{"formula": "3-layer stack of MoSi2N4 in AbBcBbA CaAbAaC AbBcBbA stacking", "case": "atomic planes listed from the bottom, A/B/C for anions and a/b/c for cations", "xc": "LDA", "remark": "not checked against measurements; the LDA lacks long-range dispersion", "interlayer binding energy Eb per interface [meV Å⁻²]": 9.09}
{"formula": "a 5-layer stack of WS2 in AbA BcB CaC AcA BaB stacking", "case": "sites lettered from the bottom, anions in capitals", "xc": "r2SCAN+rVV10", "remark": "not checked against measurements", "interlayer binding energy Eb per interface [meV Å⁻²]": 22.42, "Δφ (electrostatic potential in vacuum, above minus below) [mV]": -55.3, "out-of-plane 2D polarization (positive upward) [pC/m]": -0.490}
{"formula": "antiparallel bilayer of CdI2-type CaCl2 on InSe sliding from AbbA BaC to AbbA CbA stacking", "case": "site letters run upward, cations lowercase and anions uppercase, layers constrained to equal in-plane lattice constants", "xc": "rev-vdW-DF2", "remark": "not checked against measurements; sensitive to the choice of valence shells", "interlayer binding energy (in AbbA BaC stacking) [meV/Å²]": 11.98, "sliding barrier (out of AbbA BaC stacking) [meV per unit cell]": 17.65, "sliding barrier per area (out of AbbA BaC stacking) [meV/Å²]": 1.244, "sliding barrier (out of AbbA CbA stacking) [meV per unit cell]": 13.88, "peak interlayer shear stress (out of AbbA BaC stacking) [MPa]": 258}
{"formula": "stack of α-In2Se3 (fourfold side up), α-In2Se3 (fourfold side down) and α-In2Se3 (fourfold side down) (bottom to top) in AcBbA CbBaC AbBcA stacking", "case": "atomic planes listed from the bottom, A/B/C for anions and a/b/c for cations", "xc": "LDA", "remark": "not checked against measurements; rough, as the gap is nearly or fully closed; the LDA lacks long-range dispersion", "interlayer binding energy Eb per interface [meV Å⁻²]": 11.13}
{"formula": "4-layer stack of BN in Ab Bc Cb Ba stacking", "case": "atomic planes listed from the bottom, A/B/C for anions and a/b/c for cations", "xc": "r2SCAN+rVV10", "remark": "not checked against measurements", "interlayer binding energy Eb per interface [meV Å⁻²]": 21.18, "Δφ (electrostatic potential in vacuum, above minus below) [mV]": 240.4, "out-of-plane 2D polarization (positive upward) [pC/m]": 2.129}
{"formula": "4-layer stack of H-MoTe2 in AbA BcB AbA BaB stacking", "case": "atomic planes listed from the bottom, A/B/C for anions and a/b/c for cations", "xc": "LDA", "remark": "not checked against measurements; the LDA lacks long-range dispersion", "interlayer binding energy Eb per interface [meV Å⁻²]": 14.28}
{"formula": "bilayer of H-WSTe (S-W-Te from the bottom) on MoSe2 sliding from AbA BcB to AbA CaC stacking", "case": "site letters run upward, cations lowercase and anions uppercase, layers constrained to equal in-plane lattice constants", "xc": "LDA", "remark": "not checked against measurements; the LDA lacks long-range dispersion", "interlayer binding energy (in AbA BcB stacking) [meV/Å²]": 13.97}
{"formula": "4L-MoSe₂ with stacking order AbA-BaB-AcA-CaC", "case": "atomic planes listed from the bottom, A/B/C for anions and a/b/c for cations", "xc": "r2SCAN+rVV10", "remark": "not checked against measurements", "interlayer binding energy Eb per interface [meV Å⁻²]": 21.99, "Δφ (electrostatic potential in vacuum, above minus below) [mV]": -49.5, "out-of-plane 2D polarization (positive upward) [pC/m]": -0.438}
{"formula": "stack of α-In2Se3-type Ga2Se3 (fourfold side down), α-In2Se3-type Ga2Se3 (fourfold side up) and α-In2Se3-type Ga2Se3 (fourfold side up) (bottom to top) in AbBcA BaCcB CbAaC stacking", "case": "atomic planes listed from the bottom, A/B/C for anions and a/b/c for cations", "xc": "optB86b-vdW", "remark": "not checked against measurements; rough, as the gap is nearly or fully closed", "interlayer binding energy Eb per interface [meV Å⁻²]": 19.97, "Δφ (electrostatic potential in vacuum, above minus below) [mV]": 884.7, "out-of-plane 2D polarization (positive upward) [pC/m]": 7.833}
{"formula": "an antiparallel bilayer of boron phosphide on MoS2 sliding from AbA Ba to AbA Cb stacking", "case": "sites lettered from the bottom, anions in capitals, strained to a common lattice", "xc": "optB86b-vdW", "remark": "not checked against measurements; sensitive to the choice of valence shells", "interlayer binding energy (in AbA Cb stacking) [meV/Å²]": 25.49, "sliding barrier (out of AbA Cb stacking) [meV per unit cell]": 28.65, "sliding barrier per area (out of AbA Cb stacking) [meV/Å²]": 3.257, "sliding barrier (out of AbA Ba stacking) [meV per unit cell]": 0.31, "peak interlayer shear stress (out of AbA Cb stacking) [MPa]": 601}
{"formula": "1L-PtSe₂ on polar 1L-CuInP₂Se₆", "case": "(√3×√3)R30° on (1×1), polar layer strained to fit, with PtSe₂ on its Cu-free face and its dipole pointing away from that face", "xc": "optB86b-vdW", "remark": "not checked against measurements", "Eb [meV Å⁻²]": 22.34, "interlayer separation measured between the facing planes of atoms [angstrom]": 2.960, "V(top vacuum) − V(bottom vacuum) [V]": -0.493}
{"formula": "4-layer stack of InSe in AbbA BaaB AccA CaaC stacking", "case": "atomic planes listed from the bottom, A/B/C for anions and a/b/c for cations", "xc": "LDA", "remark": "not checked against measurements; the LDA lacks long-range dispersion", "interlayer binding energy Eb per interface [meV Å⁻²]": 9.94}
{"formula": "1L-MoS₂ on polar 1L-CuBiP₂S₆", "case": "2×2/1×1 stacking, polar layer strained to match, polarization pointing toward MoS₂ on its Cu side", "xc": "optB86b-vdW", "remark": "not checked against measurements", "Eb [meV Å⁻²]": 20.96, "interlayer separation measured between the facing planes of atoms [angstrom]": 3.220, "V(top vacuum) − V(bottom vacuum) [V]": 0.193}
{"formula": "antiparallel bilayer of PtSe2 on GaSe sliding from AbbA BaC to AbbA CbA stacking", "case": "site letters run upward, cations lowercase and anions uppercase, layers constrained to equal in-plane lattice constants", "xc": "rev-vdW-DF2", "remark": "not checked against measurements; sensitive to the choice of valence shells", "interlayer binding energy (in AbbA CbA stacking) [meV/Å²]": 17.80, "sliding barrier (out of AbbA CbA stacking) [meV per unit cell]": 22.58, "sliding barrier per area (out of AbbA CbA stacking) [meV/Å²]": 1.857, "sliding barrier (out of AbbA BaC stacking) [meV per unit cell]": 13.48, "peak interlayer shear stress (out of AbbA CbA stacking) [MPa]": 438}
{"formula": "a 5-layer stack of MoS2 in AbA BaB CbC BaB AbA stacking", "case": "sites lettered from the bottom, anions in capitals", "xc": "r2SCAN+rVV10", "remark": "not checked against measurements", "interlayer binding energy Eb per interface [meV Å⁻²]": 22.25, "Δφ (electrostatic potential in vacuum, above minus below) [mV]": 0.0, "out-of-plane 2D polarization (positive upward) [pC/m]": 0.000}
{"formula": "a bilayer of H-MoSTe (Te-Mo-S from the bottom) on MoSe2 sliding from AbA BaB to AbA CbC stacking", "case": "sites lettered from the bottom, anions in capitals, strained to a common lattice", "xc": "r2SCAN+rVV10", "remark": "not checked against measurements", "interlayer Eb (AbA BaB) [meV Å⁻²]": 22.59, "barrier to interlayer sliding (initial stacking AbA BaB) [meV per unit cell]": 32.98, "E_barrier/area for interlayer sliding from AbA BaB [meV Å⁻²]": 3.444, "interlayer sliding barrier starting from AbA CbC stacking [meV per unit cell]": 1.59, "max. interlayer shear stress (initial stacking AbA BaB) [MPa]": 657}
{"formula": "bilayer of WSSe (Se-W-S from the bottom) on MoSe2 sliding from AbA BaB to AbA CbC stacking", "case": "site letters run upward, cations lowercase and anions uppercase, layers constrained to equal in-plane lattice constants", "xc": "rev-vdW-DF2", "remark": "not checked against measurements; sensitive to the choice of valence shells", "interlayer Eb (AbA BaB) [meV Å⁻²]": 23.02, "barrier to interlayer sliding (initial stacking AbA BaB) [meV per unit cell]": 30.30, "E_barrier/area for interlayer sliding from AbA BaB [meV Å⁻²]": 3.289, "interlayer sliding barrier starting from AbA CbC stacking [meV per unit cell]": 2.77, "max. interlayer shear stress (initial stacking AbA BaB) [MPa]": 665}
{"formula": "antiparallel bilayer of WSe2 sliding from AbA BaB to AbA CbC stacking", "case": "atomic planes listed from the bottom, A/B/C for anions and a/b/c for cations", "xc": "r2SCAN+rVV10", "remark": "not checked against measurements", "interlayer Eb (AbA BaB) [meV Å⁻²]": 21.91, "barrier to interlayer sliding (initial stacking AbA BaB) [meV per unit cell]": 26.30, "E_barrier/area for interlayer sliding from AbA BaB [meV Å⁻²]": 2.783, "interlayer sliding barrier starting from AbA CbC stacking [meV per unit cell]": 3.48, "max. interlayer shear stress (initial stacking AbA BaB) [MPa]": 572}
{"formula": "parallel bilayer of boron phosphide on WS2 sliding from AbA Bc to AbA Ca stacking", "case": "site letters run upward, cations lowercase and anions uppercase, layers constrained to equal in-plane lattice constants", "xc": "rev-vdW-DF2", "remark": "not checked against measurements; sensitive to the choice of valence shells", "interlayer binding energy (in AbA Bc stacking) [meV/Å²]": 22.50}
{"formula": "bilayer SnS₂ in antiparallel alignment as it slides from the AbC AcB to the AbC BaC configuration", "case": "ε_biaxial = +2%, registry given bottom first, anions in caps", "xc": "LDA", "remark": "not checked against measurements; the LDA lacks long-range dispersion", "Eb [meV Å⁻²]": 11.43}
{"formula": "SnSe₂/Ga₂Se₃ heterobilayer with polar α-In₂Se₃-type Ga₂Se₃", "case": "1×1/1×1 stack, matching strain applied to the polar layer, its 6-fold side facing SnSe₂ and its polarization P pointing away", "xc": "optB86b-vdW", "remark": "not checked against measurements", "Eb [meV Å⁻²]": 21.32, "interlayer separation measured between the facing planes of atoms [angstrom]": 2.950}
{"formula": "three-layer MoSe₂/WSe₂/MoSe₂ van der Waals heterostructure with the bottom-to-top stacking sequence AbA CaC AbA", "case": "site letters run upward, cations lowercase and anions uppercase, layers constrained to equal in-plane lattice constants", "xc": "LDA", "remark": "not checked against measurements; the LDA lacks long-range dispersion", "interlayer binding energy Eb per interface [meV Å⁻²]": 12.73}
{"formula": "antiparallel SnSe₂/ZrSe₂ heterobilayer (SnSe₂ on top) sliding from AbC AcB to AbC BaC stacking", "case": "site letters run upward, cations lowercase and anions uppercase, layers constrained to equal in-plane lattice constants", "xc": "optB86b-vdW", "remark": "not checked against measurements; sensitive to the choice of valence shells", "interlayer binding energy (in AbC AcB stacking) [meV/Å²]": 21.59, "sliding barrier (out of AbC AcB stacking) [meV per unit cell]": 22.86, "sliding barrier per area (out of AbC AcB stacking) [meV/Å²]": 1.832, "sliding barrier (out of AbC BaC stacking) [meV per unit cell]": 7.65, "peak interlayer shear stress (out of AbC AcB stacking) [MPa]": 377}
{"formula": "stack of α-In2Se3-type In2S3 (fourfold side down), α-In2Se3-type In2S3 (fourfold side up) and α-In2Se3-type In2S3 (fourfold side up) (bottom to top) in AbBcA BaCcB CbAaC stacking", "case": "atomic planes listed from the bottom, A/B/C for anions and a/b/c for cations", "xc": "optB86b-vdW", "remark": "not checked against measurements; rough, as the gap is nearly or fully closed", "interlayer binding energy Eb per interface [meV Å⁻²]": 19.70, "Δφ (electrostatic potential in vacuum, above minus below) [mV]": 1044.4, "out-of-plane 2D polarization (positive upward) [pC/m]": 9.247}
{"formula": "an antiparallel bilayer of ZrS2 on H-MoTe2 sliding from AbA BaC to AbA CbA stacking", "case": "sites lettered from the bottom, anions in capitals, strained to a common lattice", "xc": "rev-vdW-DF2", "remark": "not checked against measurements; rough, as the gap is nearly or fully closed; sensitive to the choice of valence shells", "interlayer binding energy (in AbA CbA stacking) [meV/Å²]": 22.84, "sliding barrier (out of AbA CbA stacking) [meV per unit cell]": 29.65, "sliding barrier per area (out of AbA CbA stacking) [meV/Å²]": 2.663, "barrier to interlayer sliding (initial stacking AbA BaC) [meV per unit cell]": 7.54, "peak interlayer shear stress (out of AbA CbA stacking) [MPa]": 562}
{"formula": "bilayer of MoSSe (S-Mo-Se from the bottom) on MoSe2 sliding from AbA BcB to AbA CaC stacking", "case": "site letters run upward, cations lowercase and anions uppercase, layers constrained to equal in-plane lattice constants", "xc": "r2SCAN+rVV10", "remark": "not checked against measurements", "interlayer binding energy (in AbA BcB stacking) [meV/Å²]": 21.82, "sliding barrier (out of AbA BcB stacking) [meV per unit cell]": 18.44, "sliding barrier per area (out of AbA BcB stacking) [meV/Å²]": 1.994, "barrier to interlayer sliding (initial stacking AbA CaC) [meV per unit cell]": 12.94, "peak interlayer shear stress (out of AbA BcB stacking) [MPa]": 510}
{"formula": "monolayer SnSe2 on a polar monolayer of α-In2Se3-type In2S3", "case": "1×1 on 1×1 cells, the polar layer strained to fit, the polar layer's dipole towards SnSe2, which lies on its fourfold side", "xc": "r2SCAN+rVV10", "remark": "not checked against measurements", "Eb [meV Å⁻²]": 15.51, "interlayer separation measured between the facing planes of atoms [angstrom]": 3.100, "V(top vacuum) − V(bottom vacuum) [V]": 1.634, "polar-layer-to-SnSe₂ electron transfer per unit area [×10¹² cm⁻²]": 0.76}
{"formula": "monolayer H-WTe2 on a polar monolayer of α-In2Se3", "case": "2×2 on √3×√3 cells, rotated by 30°, the polar layer strained to fit, the polar layer's dipole towards H-WTe2, which lies on its fourfold side", "xc": "rev-vdW-DF2", "remark": "not checked against measurements", "Eb [meV Å⁻²]": 15.23, "interlayer separation measured between the facing planes of atoms [angstrom]": 3.570, "V(top vacuum) − V(bottom vacuum) [V]": 1.263}
{"formula": "bilayer PtS₂ in antiparallel alignment as it slides from the AbC AcB to the AbC BaC configuration", "case": "ε_biaxial = -4%, registry given bottom first, anions in caps", "xc": "LDA", "remark": "not checked against measurements; the LDA lacks long-range dispersion", "Eb [meV Å⁻²]": 12.48}
{"formula": "1L-SnS₂ on polar 1L-CuInP₂Se₆", "case": "(√3×√3)R30° on (1×1), polar layer strained to fit, with SnS₂ on its Cu-free face and its dipole pointing away from that face", "xc": "rev-vdW-DF2", "remark": "not checked against measurements", "Eb [meV Å⁻²]": 18.06, "interlayer separation measured between the facing planes of atoms [angstrom]": 3.030, "V(top vacuum) − V(bottom vacuum) [V]": -0.526}
{"formula": "antiparallel bilayer of PtS2 on GaS sliding from AbbA BaC to AbbA CbA stacking", "case": "site letters run upward, cations lowercase and anions uppercase, layers constrained to equal in-plane lattice constants", "xc": "rev-vdW-DF2", "remark": "not checked against measurements; sensitive to the choice of valence shells", "interlayer binding energy (in AbbA CbA stacking) [meV/Å²]": 17.77, "sliding barrier (out of AbbA CbA stacking) [meV per unit cell]": 21.63, "sliding barrier per area (out of AbbA CbA stacking) [meV/Å²]": 1.956, "sliding barrier (out of AbbA BaC stacking) [meV per unit cell]": 12.31, "peak interlayer shear stress (out of AbbA CbA stacking) [MPa]": 475}
{"formula": "parallel bilayer of CdI2-type PbCl2 on InSe sliding from AbbA BcA to AbbA CaB stacking", "case": "site letters run upward, cations lowercase and anions uppercase, layers constrained to equal in-plane lattice constants", "xc": "LDA", "remark": "not checked against measurements; the LDA lacks long-range dispersion", "interlayer binding energy (in AbbA CaB stacking) [meV/Å²]": 8.75}